DFT results

| Formula | Symmetry | Case | Method | Lowest zone-center optical phonon frequency (negative if imaginary) [1/cm] |
|---|---|---|---|---|
| CdHgZn2Se4 | P3m1 | +6.75% shear strain between [11-20] and [1-100] | r²SCAN | 19.89 |